DFT results

reaction AlCl* → Al* + Cl* on Al/Cu-terminated θ-CuAl2(101) / rev-vdW-DF2 / Al-Cl separation at the saddle point for the dissociating bond 2.67 Å / magnitude of the TS imaginary frequency with the slab atoms held fixed 41 cm^-1 / transition-state net Bader charge of the adsorbate -0.42 e / ZPE correction to the forward barrier -0.01 eV
reaction Al(dmap)Cl2* → Al(dmap)Cl* + Cl* on Al-terminated Ni2Al3(10-11), dmap: 1-dimethylamino-2-propoxide / rev-vdW-DF2 / Al-Cl separation at the saddle point for the dissociating bond 2.86 Å / magnitude of the TS imaginary frequency with the slab atoms held fixed 34 cm^-1 / transition-state net Bader charge of the adsorbate -1.30 e / ZPE correction to the forward barrier -0.02 eV
surface reaction Al(N(CH3)2)2Cl(ads) → Al(N(CH3)2)2(ads) + Cl(ads) on RuAl(110) with mixed Al/Ru termination / rev-vdW-DF2 / Al-Cl separation at the saddle point for the dissociating bond 2.81 Å / magnitude of the TS imaginary frequency with the slab atoms held fixed 105 cm^-1 / transition-state net Bader charge of the adsorbate 0.09 e / ZPE correction to the forward barrier -0.12 eV
elementary step AlCl3* → AlCl2* + Cl* on RhAl(110) (Al/Rh termination, Rh precoverage 15.8 nm⁻²), slab area 1.01 × 10⁻¹⁴ cm² per cell / rev-vdW-DF2 / Al-Cl separation at the saddle point for the dissociating bond 2.51 Å / magnitude of the TS imaginary frequency with the slab atoms held fixed 62 cm^-1 / transition-state net Bader charge of the adsorbate 0.23 e / ZPE correction to the forward barrier -0.01 eV
Al(CH3)2Cl(a) → Al(CH3)2(a) + Cl(a) on Al-terminated Al3Ti(110) predosed to a coverage of 8.6 Br atoms/nm², slab area 1.4 × 10⁻¹⁴ cm² per cell / rev-vdW-DF2 (remark: the layer has a lower arrangement that the search missed; the surface itself rearranges; counts from the reactant's rearranged layer; the top may be too high, as its layer is in a higher form than the reactant's; may include a further rebuilding of the surface) / Al-Cl separation at the saddle point for the dissociating bond 2.97 Å / magnitude of the TS imaginary frequency with the slab atoms held fixed 64 cm^-1 / transition-state net Bader charge of the adsorbate 0.00 e / ZPE correction to the forward barrier 0.01 eV
the reaction AlCl3* → AlCl2* + Cl* on Al/Ni-terminated NiAl(110) precovered with 3.0 Me-amd per nm², 1.64 nm² cell, Me-amd: N,N'-dimethylacetamidinate / rev-vdW-DF2 / Al-Cl separation at the saddle point for the dissociating bond 2.77 Å / magnitude of the TS imaginary frequency with the slab atoms held fixed 56 cm^-1 / transition-state net Bader charge of the adsorbate -0.40 e / ZPE correction to the forward barrier -0.01 eV